Calculated properties

We ran r2SCAN on VZrSi (I4/mmm) and found that its field gradient Vzz (Zr) is -3.37 ×10²¹ V/m², its field gradient's asymmetry (Zr) is 0.00, its quadrupole coupling size (Zr) is 14.3 MHz, its highest NQR line (Zr) is 4.30 MHz, its field gradient Vzz (V) is 0.87 ×10²¹ V/m² and its field gradient's asymmetry (V) is 0.79.

When HgCaNaF6 (P42nm) is calculated with r2SCAN, the field gradient Vzz (Na) is -1.12 ×10²¹ V/m², the field gradient's asymmetry (Na) is 0.72, the quadrupole coupling size (Na) is 2.82 MHz, the highest NQR line (Na) is 1.52 MHz, the field gradient Vzz (Ca) is 3.13 ×10²¹ V/m² and the field gradient's asymmetry (Ca) is 0.74.

We ran r2SCAN on Al3Co3Si4 (Im-3m) and found that its field gradient Vzz (Co) is 0.58 ×10²¹ V/m², its field gradient's asymmetry (Co) is 0.00, its quadrupole coupling size (Co) is 5.88 MHz, its highest NQR line (Co) is 1.26 MHz, its field gradient Vzz (Al) is -5.93 ×10²¹ V/m² and its field gradient's asymmetry (Al) is 0.00.

We ran r2SCAN on Ca3SiAs4 (Pnma) and found that its field gradient Vzz (Si) is -1.71 ×10²¹ V/m² and its field gradient's asymmetry (Si) is 0.34.

We ran r2SCAN on Ga2NiAc (Cmmm) and found that its field gradient Vzz (Ac) is -7.62 ×10²¹ V/m², its field gradient's asymmetry (Ac) is 0.73, its field gradient Vzz (Ni) is -3.76 ×10²¹ V/m², its field gradient's asymmetry (Ni) is 0.36, its quadrupole coupling size (Ni) is 14.7 MHz and its highest NQR line (Ni) is 7.52 MHz.

When ZnPd2Ti3 (P4mm) is calculated with r2SCAN, the field gradient Vzz (Zn) is -0.32 ×10²¹ V/m², the field gradient's asymmetry (Zn) is 0.00, the quadrupole coupling size (Zn) is 0.939 MHz and the highest NQR line (Zn) is 0.282 MHz.

When AlZnKF6 (Pnma) is calculated with r2SCAN, the field gradient Vzz (K) is -1.05 ×10²¹ V/m², the field gradient's asymmetry (K) is 0.77, the quadrupole coupling size (K) is 1.53 MHz, the highest NQR line (K) is 0.839 MHz, the field gradient Vzz (Zn) is -5.34 ×10²¹ V/m² and the field gradient's asymmetry (Zn) is 0.59.

When BiMnVO5 (P-1) is calculated with r²SCAN+U, the field gradient Vzz (Bi) is -80.9 ×10²¹ V/m², the field gradient's asymmetry (Bi) is 0.09, the quadrupole coupling size (Bi) is 825 MHz, the highest NQR line (Bi) is 137 MHz, the field gradient Vzz (V) is -1.46 ×10²¹ V/m² and the field gradient's asymmetry (V) is 0.51.

When ScZr3Al8 (R3m) is calculated with r2SCAN, the field gradient Vzz (Sc) is -0.13 ×10²¹ V/m², the field gradient's asymmetry (Sc) is 0.00, the quadrupole coupling size (Sc) is 0.683 MHz and the highest NQR line (Sc) is 0.146 MHz.

When trilithium niobate (I-43m) is calculated with r2SCAN, the field gradient Vzz (Li) is 0.04 ×10²¹ V/m², the field gradient's asymmetry (Li) is 0.87, the quadrupole coupling size (Li) is 0.039 MHz, the highest NQR line (Li) is 0.022 MHz, the field gradient Vzz (Nb) is 2.10 ×10²¹ V/m² and the field gradient's asymmetry (Nb) is 0.00.

We ran r2SCAN on ZnRhHf2 (P4/mmm) and found that its field gradient Vzz (Zn) is 1.76 ×10²¹ V/m², its field gradient's asymmetry (Zn) is 0.00, its quadrupole coupling size (Zn) is 5.18 MHz and its highest NQR line (Zn) is 1.55 MHz.

We ran r2SCAN on YHfPd2 (P4/mmm) and found that its field gradient Vzz (Y) is -7.38 ×10²¹ V/m², its field gradient's asymmetry (Y) is 0.00, its field gradient Vzz (Hf) is 9.22 ×10²¹ V/m², its field gradient's asymmetry (Hf) is 0.00, its quadrupole coupling size (Hf) is 752 MHz and its highest NQR line (Hf) is 161 MHz.